First-principles data

compound & space group & theory & field gradient Vzz (Ag) [×10²¹ V/m²] & field gradient's asymmetry (Ag) & field gradient Vzz (Hf) [×10²¹ V/m²] & field gradient's asymmetry (Hf) & quadrupole coupling size (Hf) [MHz] & highest NQR line (Hf) [MHz] \\
\hline
monoclinic HfAg$_{2}$F$_{7}$ & C2/c & r²SCAN & 6.85 & 0.24 & -15.3 & 0.43 & 1245 & 262 \\